Q: What does LAK on r²SCAN geometries give for a Zn atom (bonded to 4 O; to 5 O without the defect; 3.87 Å from the defect) at interstitial H (charge -1; as a hydroxyl; nearest metals Zn at 2.3 Å, Zn at 2.4 Å, Zn at 2.6 Å, Zn at 2.7 Å and Ga at 3.0 Å) in a-Ga-Zn-O (cation ratio Ga:Zn = 1:2) (remark: such values missed their lab check; a learned potential made the glass; metals trap two of the electrons, and in HSE06 such forms are almost never as stable as charge +1; includes a lasting rearrangement of the glass)?
A: The ⁶⁷Zn quadrupole coupling constant (C_Q) is 33.1 MHz.

Q: What does HSE06 on r²SCAN geometries give for AlAs (F-43m) with 6.25% of the Al atoms replaced by Cd (1.4×10²¹ cm⁻³) (neutral dopants arranged periodically, fixed undoped r2SCAN cell, without spin-orbit interaction) (remark: not checked against measurements)?
A: The VBM energy of the doped crystal relative to the pristine VBM, after alignment at the host cores is 0.210 eV, the unfolded spectral weight of the valence band maximum is 84 %, the projection of the VBM state onto Cd is 5.9 %, the doping-induced conduction band edge shift (aligned at the host cores) is 0.095 eV, the Bloch character retained by the conduction band edge is 97 % and the projection of the CBM state onto Cd is 3.1 %.

Task: estimate the r²SCAN result for interstitial oxygen near the interface between amorphous Hf0.5Zr0.5O2 and the underlying amorphous SiO2 (4.0 Å into amorphous Hf0.5Zr0.5O2 from interface 1, bonded to 3 Hf + 1 O at charge +2 and to 1 Hf + 1 Si at charge -2) (remark: one site in one model; includes a wider rearrangement of the stack; the defect moves or rebonds away from this site; not converged with the cell's size; its depth differs with its charge; the same calculation in HSE06 missed its lab check).
Answer: effective correlation energy U for defect charge q = -1 -0.64 eV

Q: What does rev-vdW-DF2 give for SiH2CH3 on Si-precovered (8.8 nm⁻²), Si-terminated C54-TiSi2(111) (surface cell area 1.36 nm²) (remark: this method missed its lab check on clean surfaces)?
A: The formation energy w.r.t. CH4(g) + SiH4(g) + H2(g) is -0.45 eV and the shift in adsorption energy vs. the clean surface (positive if weaker) is -0.16 eV.

Task: estimate the result of a mean-field microkinetic model on RPBE//rev-vdW-DF2 (worse than guessing on published processes) for thermal ALD of CuAl on Al/Cu-terminated η2-CuAl(001) (axes b < c < a) from Cu(hfac)(vtms), then AlI3, then H2 (doses: 10 Pa for 2 s then 100 Pa for 10 s then 100 Pa for 10 s, with 5 s purges, hfac: hexafluoroacetylacetonate, vtms: vinyltrimethylsilane, SiC5H12) (remark: this model missed its lab check; the precursor already loosens a ligand as it lands; the model has no sink for the precursor's carbon, so any that stays limits growth; saturation is unsure, as dense layers rebuild the surface; no growth of CuAl, with solid C favoured; that may be false, as this functional puts deposition too far uphill; not yet steady).
Answer: net growth per cycle (GPC) of Al at 200 °C -0.018 atoms/nm² and net growth per cycle (GPC) of Cu at 200 °C -0.017 atoms/nm²

Task: estimate the r²SCAN+rVV10 on r²SCAN geometries result for decohesion at a (100) layer of niobium atoms substituting for titanium in TiN (space group Fm-3m, cubic) (areal density of Nb 2.79 per nm² (1 every 4 planar primitive cells), neutral cell, cut across a 2.12 Å interlayer gap, mixed Ti/N termination on each face) (remark: not checked against measurements).
Answer: change in relaxed work of separation per Nb atom (bulk-to-surface segregation energy, negative if embrittling) -0.20 eV, relative change in relaxed work of separation with respect to the pure crystal -2.5 % and ideal work of separation to form two relaxed surfaces 3.49 J/m²

Task: estimate the r²SCAN ΔSCF on r²SCAN+rVV10 geometries result for a C atom (bonded to 3 H and N; one of 4 alike) of intact adsorbed Hf(NEtMe)4 on Mo(110), with half a layer of O in threefold hollows (2×1) (coverage 0.55 per nm²) (remark: its lab check passed, but had no case like this; at best metastable, as a reacted form is lower).
Answer: C 1s binding energy (referenced to the Fermi level, calibrated to one measured line) 284.96 eV

Q: What does optB88-vdW//rev-vdW-DF2 give for SiH3N(CH3)2 adsorbed on Si/Ti-terminated Ti5Si3(0001) (remark: the same calculation in rev-vdW-DF2 missed its lab check on binding energies; the program warned about an electronic state)?
A: The adsorption free energy in the harmonic approximation at 200 °C and 10 Pa is -1.50 eV, the adsorption free energy in the harmonic approximation at 300 °C and 10 Pa is -1.19 eV and the adsorption free energy in the harmonic approximation at 400 °C and 10 Pa is -0.89 eV.

Q: What does RPBE give for diffusion of the pair of substitutional Mg and a vacancy on Si sites along the (011) twin boundary in MnP-type NiSi (remark: not checked against measurements)?
A: The defect segregation energy, E_seg, from the NiSi bulk to the boundary (negative for attraction) is -0.35 eV.

Task: estimate the PBEsol result for Bi_6 cluster on hydroxylated α-Al2O3(0001) with 15.3 bridging OH groups per nm² (lowest-energy isomer identified, without surface reaction) (remark: the same calculation in r2SCAN+rVV10 missed its lab check).
Answer: Eb/n relative to isolated adatoms (positive = attractive) 2.00 eV, reaction energy for cluster(N) → cluster(N−1) + isolated adatom, all adsorbed 2.54 eV, cluster binding energy per atom with respect to atoms in vacuum (> 0 if bound) 2.45 eV, splitting energy into 4-atom + 2-atom adsorbed clusters 1.23 eV and splitting energy into 3-atom + 3-atom adsorbed clusters 2.22 eV

Q: What does RPBE//rev-vdW-DF2 give for an adlayer of iPr-amd on Al-terminated NiAl(100) (1.49 nm² cell, iPr-amd: N,N'-diisopropylacetamidinate) (remark: not checked against measurements)?
A: The integral formation energy per adsorbate at 0.7 nm⁻² coverage, vs. CH4(g), NH3(g) and H2(g) is 7.10 eV, the integral formation energy per adsorbate at 1.3 nm⁻² coverage, vs. CH4(g), NH3(g) and H2(g) is 7.29 eV and the integral formation energy per adsorbate at 2.0 nm⁻² coverage, vs. CH4(g), NH3(g) and H2(g) is 8.04 eV.

Task: estimate the r²SCAN molecular dynamics result for a primary knock-on selenium atom in WSe2 (2H, PKA with 3 W neighbours, 150 atoms, T = 0 K, r2SCAN+rVV10 lattice, ≈3° from one bond vector, heading into that neighbour, 3° from the closest bond vector, θc = 46°, passing 0.1 Å from the W atom 2.5 Å ahead).
Answer: maximum kinetic energy of any atom other than the PKA at a recoil energy of 32.6 eV 21.1 eV and maximum kinetic energy of any atom other than the PKA at a recoil energy of 35.7 eV 23.5 eV

Q: What does r²SCAN ΔSCF on HSE06 geometries give for a Zn atom (bonded to 1 H at 1.79 Å and 3 O at 1.90 to 2.04 Å; bonded to the added H; 1.7 Å into the amorphous InGaZnO4 from the interface) at an O vacancy with added 2 H (charge +2; 1.7 Å into the amorphous InGaZnO4 from the interface) in a stack of a-Al2O3/a-InGaZnO4 stack (remark: atoms' shifts narrowly missed their lab check; one small model of the interface)?
A: The Zn 2p XPS peak shift toward higher binding energy from the average position inside the amorphous InGaZnO4 before the defect is introduced is 1.17 eV.

Q: What does harmonic transition-state theory on RPBE//rev-vdW-DF2 give for the reaction Ru(EtCp)2* → Ru(EtCp)* + (EtCp)* on Al-terminated RuAl(100) precovered with 6.2 CH3 per nm² (1.61 nm² cell) (remark: only an estimate, as no saddle converged; may be too fast, as any rise to the separated fragments isn't counted)?
A: The log10 of the reactive sticking coefficient at 300 °C, neglecting site blocking by the layer is -43.9.

Task: estimate the r²SCAN+rVV10 result for the band of the antisymmetric C-H stretch of CH3 bonded to O (6 modes per cell) at the reacting site before the step O-Hf(OMe)3* → O-HfH(OMe)2* + H2C=O (earlier: Hf(OMe)4 monomer binds at O-H and loses OMe as MeOH) on SiO2(101) (α-cristobalite, 4.9 single silanols/nm²) (cell area 1.6 nm²) (remark: not checked against measurements).
Answer: infrared intensity I⊥ (per cell, field perpendicular to the surface plane) 41 km/mol

Q: What does HSE06-D3(BJ)//r²SCAN+rVV10 give for the etch step (*N)2(*NH)SiF + HF(g) + iPrOH(g) → (*N)2SiF2···*NH2 + CH3(CH(CH3)(OH))(g) (HF adding across the Si-N back bond (to *NH), with iPrOH as the proton's relay) on β-Si3N4(0001) terminated with 6.0 NH2/nm² and 6.0 NH/nm² (1.50 nm² surface cell) (remark: not checked against measurements)?
A: The total binding energy of the two co-adsorbed molecules before reaction (negative if bound) is -1.33 eV, the reaction energy from the separated reactants to the separated products is 0.22 eV, the reaction energy from the separated reactants to the adsorbed products, before desorption is -0.47 eV and the E_des of the gaseous product is 0.69 eV.

Q: What does r²SCAN give for AlSb (F-43m) with Sn on 3.12% of the Al sites (5.4×10²⁰ cm⁻³) (periodic array of neutral dopants, at the undoped r2SCAN+rVV10 lattice) (remark: not checked against measurements)?
A: The average relative lattice constant change expected on relaxing the supercell is 0.248 %, the doping-induced linear strain coefficient β (ε = βN) is 4.64 Å^3 and the calculated ΔEg from dopant-induced strain only is 0.010 eV.

Task: estimate the binary-encounter-Bethe (BEB) theory on Hartree-Fock orbitals with an ωB97M-V threshold result for gaseous GeF2(NH2)2 (name: diaminodifluorogermane) (remark: this method missed its lab check).
Answer: maximum total electron-impact ionization cross section 8.95 Å²

Q: What does PBEsol on rescaled r²SCAN geometries give for the Mn-O pair (Mn on Al's site and interstitial O) in Al (space group Fm-3m) (108-site supercell) (remark: not checked against measurements; may not be converged with the k-mesh; only an order of magnitude, with no vibrational entropy)?
A: The base-10 logarithm of the mass-action constant for pair formation at 100 °C (dilute solution, concentrations per host atom) is 1.6 and the base-10 logarithm of the mass-action constant for pair formation at 400 °C (dilute solution, concentrations per host atom) is 1.4.

Q: What does r²SCAN give for S at an interstitial site in Mo2C (space group Pbcn, orthorhombic) (another low-energy configuration, substitutional S on the C sublattice with the ejected C left off-lattice, S with 6 Mo and 1 C neighbors and 0.47 Å from the closest C site of the perfect crystal)?
A: The d_min(S-Mo) is 2.20 Å and the d_min(S-C) is 2.79 Å.

Task: estimate the LDA result for wurtzite GaN with Nd on 33.3% of the cation sites (stress-free, one quasi-random Ga32Nd16N48 cell, single domain) (remark: the same calculation in r2SCAN+rVV10 missed its lab check).
Answer: d33 14.3 pm/V, d31 -8.0 pm/V, d15 -11.0 pm/V and thin-film piezoelectric coefficient d33,f along c, substrate-clamped 6.18 pm/V

Task: estimate the r²SCAN result for an O atom (bonded to 2 In and 1 Ga; 3.66 Å from the defect) at an O vacancy holding two H (charge +2; as one H on metal and a hydroxyl; the missing O was bonded to 2 In and 1 Ga; nearest metals Ga at 1.9 Å, In at 2.3 Å, In at 2.4 Å, In at 3.4 Å and Ga at 3.5 Å) in amorphous In-Ga oxide (In:Ga = 1:2) (remark: not checked against measurements; a learned potential made the glass; includes a lasting rearrangement of the glass; without the cell's charged background, about 0.2 eV higher per unit of positive charge; with the core hole its sign may differ).
Answer: initial-state O 1s binding energy relative to the average for oxygen in the defect-free film -0.03 eV and O 1s binding energy shift in the initial-state approximation, relative to the same atom without the defect 0.10 eV

Task: estimate the ωB97X-D3(BJ) result for the complex of Zn(C2H5)2 with atomic oxygen that precedes the gas-phase abstraction yielding Zn(C2H4)(C2H5) and OH (spin triplet).
Answer: C–H distance (bond broken in the reaction) 1.10 Å, C-H Mayer bond order (bond broken by the reaction) 0.95, distance between the O and H atoms that become bonded in the reaction 2.33 Å and Mayer bond order of the O–H bond formed in the reaction 0.00

Task: estimate the r²SCAN result for a S atom occupying an O lattice site in monoclinic HfO2 (space group P21/c, monoclinic) (charge +4, on the O site with 3 Hf at 2.04 to 2.14 Å, atom: Hf with 6 O at 2.02 to 2.26 Å and 1 S at 2.51 Å, 2.4 Å from the defect) (remark: metastable, as the same atoms form a lower defect).
Answer: ground-state Bader charge of Hf 2.54 e and change in Hf Bader charge relative to the perfect crystal -0.11 e